{"formula": "Ba5Sn3", "sg": "#140", "case": "r²SCAN geometry", "xc": "r2SCAN + SOC + Boltzmann transport with a constant mean free path", "remark": "the same calculation in r2SCAN missed its lab check; its Fermi surface is small, so slight doping could change this greatly; so anisotropic that a polycrystal's value can lie far from the mean", "ordinary weak-field Hall coefficient at 295 K (negative if electron-like) (field along a) [×10⁻¹⁰ m³/C]": -123, "ordinary weak-field Hall coefficient at 295 K (negative if electron-like) (field along c) [×10⁻¹⁰ m³/C]": 175, "ordinary weak-field Hall coefficient at 295 K (negative if electron-like) (averaged over directions) [×10⁻¹⁰ m³/C]": -23.9}
{"formula": "4H-SiC", "case": "C interstitial neighboring Ga on the Si site (C_i–Ga_Si), 4H polytype, charge -1, Cs symmetry, atom: the defect's C, with 1 C, 2 Si and 1 Ga as neighbours", "xc": "r²SCAN", "on-site force constant (stiffest axis, with all other atoms held) [eV/Å²]": 65.0, "on-site force constant (middle axis, with all other atoms held) [eV/Å²]": 21.2, "on-site force constant (softest axis, with all other atoms held) [eV/Å²]": 12.4}